compound, symmetry, system, theory, remark, formation energy E_f [eV]
SnGe₂Te₃, P3m1, "neutral Oᵢ center, relative to the pure elements, supercell of 24 atoms", optB88-vdW, doubtful: it includes the strain energy of another functional's geometry, -0.77
PtCu₃Al, R3m, "neutral v_{Cu} center (next to 3 Al and 9 Cu), relative to the pure elements, supercell of 35 atoms", DFT (r2SCAN), -, 1.22
ZnB₂CrO₆, R-3, "neutral v_{Cr} center, relative to the pure elements, supercell of 40 atoms", DFT (PBEsol), -, 9.49
GaBPSb, P3m1, "neutral v_{Sb} center, relative to the pure elements, supercell of 36 atoms", PBEsol+D3, doubtful: it includes the strain energy of another functional's geometry, 4.34
Mg2Au, Pnma, "neutral Mg vacancy (site 2 of 2), 24-atom cell, Mg-rich", DFT (PBEsol), -, 1.27
Y₂Sc₃InN₆, Pmm2, "neutral Sc_{Y} center (site 2 of 2), relative to the pure elements, supercell of 24 atoms", DFT (LDA), doubtful: it includes the strain energy of another functional's geometry, -0.21
Sr₂NiCuSb₂, P-6m2, "neutral v_{Ni} center, relative to the pure elements, supercell of 24 atoms", hybrid DFT (HSE06), doubtful: it includes the strain energy of another functional's geometry, 0.23
Ti₆GaSi, P-6m2, "neutral v_{Ti} center (site 2 of 2), relative to the pure elements, supercell of 24 atoms", optB88-vdW, doubtful: it includes the strain energy of another functional's geometry, 1.53
Y₈As₄PSe₃, R-3m, "neutral P_{As} center (site 1 of 2), relative to the pure elements, supercell of 32 atoms", r²SCAN+D3(BJ)-ATM, -, -0.07
MnAgZn, P4/nmm, "neutral v_{Zn} center, relative to the pure elements, supercell of 24 atoms", DFT (PBEsol), "doubtful: the cells may be in different spin or electronic states, so their differences needn't come from the stated change", 1.70
YRuIn3, Pm-3m, "neutral Ru-on-In antisite (14-fold site), 30-atom cell, from the pure elements", hybrid DFT (HSE06), doubtful: it includes the strain energy of another functional's geometry, 1.68
CaInCl₃, Cmcm, "neutral Hᵢ center, relative to the pure elements, supercell of 30 atoms", rVV10, -, 1.70
ordered Mg₀.₈₇₅Zn₀.₁₂₅O, Cm, "neutral v_{O} center (site 7 of 8), relative to the pure elements, supercell of 32 atoms", MACE-MPA-0 (machine-learned potential), -, 6.81
In₆P₂As₃Sb, P3m1, "neutral v_{In} center (site 4 of 6), relative to the pure elements, supercell of 36 atoms", DFT (r2SCAN), -, 0.18
Hg₄SSe₂Te, P1, "neutral v_{Hg} center (next to 1 S, 1 Se and 2 Te), relative to the pure elements, supercell of 32 atoms", MACE-MPA-0 (machine-learned potential), -, 0.83
Cu₂HgSnSe₃Te, Cm, "neutral Hg_{Sn} center, relative to the pure elements, supercell of 32 atoms", optPBE-vdW, doubtful: it includes the strain energy of another functional's geometry, 0.96